Simulation summary

Q: What does r²SCAN + spin-orbit coupling give for electrons in Au₄SnP₁₀ (R3m, no. 160) (remark: The undoped crystal's own electrons and holes change the coefficient by 10 μV/K or more up to 10²⁰ per cm³ at 300 K, up to 10²⁰ at 600 K and up to 10²⁰ at 900 K, and the second set's often at heavier doping and lower temperature too. Those values hang on the overlap, and on giving electrons and holes the same relaxation time. r2SCAN can close a real gap. HSE06 gives these bands no gap)?
A: The 300 K Seebeck coefficient when doped to 1e+18 carriers per cubic centimeter is 0 μV/K, the 300 K Seebeck coefficient when doped to 1e+19 carriers per cubic centimeter is 0 μV/K, the 300 K Seebeck coefficient when doped to 1e+20 carriers per cubic centimeter is -6 μV/K and the 300 K Seebeck coefficient when doped to 1e+21 carriers per cubic centimeter is -21 μV/K.